Calculated properties

Calculations on a neutral H vacancy (12-fold site) in Sr2H3I in P-3m1 (24-atom cell, from the pure elements) with r2SCAN yield an energy of formation of 1.05 eV.
Calculations on Sb substituting for Si in ScInSi2O7 in C2 (1 in 6) with r²SCAN+D3(BJ)-ATM yield a total spin magnetic moment of the cell of 1 μ_B and a largest local magnetic moment (spin contribution) of 0.226 μ_B.
With HSE06@PBE, we obtain for the (010) face of orthorhombic gallium aluminum arsenide (Ga2AlAs3) in Imm2, #44 (6.0-Å-thick slab) an electron affinity (EA) of 4.71 eV.
Calculations on a sheet of r-BN in R3m (4 layers) with LDA (remark: doubtful) yield an IP of 6.14 eV.
With PET-OMat-S (machine-learned potential), we obtain for a neutral lattice vacancy (Vac_{Ce}) in cubic Ce in Fm-3m, #225 (27-atom host supercell, chemical potentials taken from the elemental phases) an energy of formation of 1.61 eV.
With HSE06@PBE, we obtain for the (001) face of orthorhombic lutetium silver selenide (LuAgSe2) in P212121, #19 (6.7-Å-thick slab) a computed E_g of 3.39 eV.
With PBE, we obtain for trigonal intermetallic RuIr(10-11) in P-3m1, #164 (9.1-Å-thick slab) (remark: doubtful: it includes the strain energy of another functional's geometry) a specific surface energy of 3.50 J/m².
With LDA, we obtain for a sheet of WMoTe4 in Pmn21 (2 layers) a vacuum work function of 4.61 eV.
With rev-vdW-DF2, we obtain for trigonal Sc2Ge2S5 in P-3m1, #164 an average volume per atom of 20.7 Å3/atom.
With PBE, we obtain for L12 Ni3Fe in Pm-3m, #221 a cell length a of 3.541 Å, a mass per unit volume of 8.672 g/cm³, an average nearest-neighbor distance ⟨d_NN⟩ of 2.504 Å and a shortest nearest-neighbor distance of 2.504 Å. When Ni3Fe (Pm-3m) is measured, a = 3.552 Å (ordered Cu3Au type).
Calculations on Cl substituting for Te (next to 1 Cd and 3 Mg) in MgCd3ZnTe5 in Cm (1 in 15) with PET-OMat-S (machine-learned potential) yield a substitutional energy of -0.55 eV.
Calculations on the (100) face of tetragonal tantalum niobium nitride (TaNbN) in P4/nmm, #129 (4.7-Å-thick slab) with PBEsol yield a vacuum work function of 3.86 eV.
With PBEsol, we obtain for rhombohedral ordered LiTa0.5Nb0.5O3 in R3, #146 (remark: doubtful: it includes the strain energy of another functional's geometry) a formation energy from the elements of -2.65 eV per atom.
With LDA, we obtain for a nanosheet of rhombohedral BiSbTe3 in R3m, #160 (1L) an IP of 5.32 eV.
With PBE0@PBE, we obtain for tetragonal HfZr2SiO8 in I-4, #82 a computed max. energy gap near E_F of 6.938 eV and a computed electronic gap between occupied and empty levels of 6.938 eV.
Calculations on a (100) thin film of In3PAsSb (approximately 9 Å in thickness, {100}-oriented in the parent tetragonal frame, bismuth in place of the outermost arsenic) with HSE06@PBE yield an electron affinity (EA) of 3.81 eV.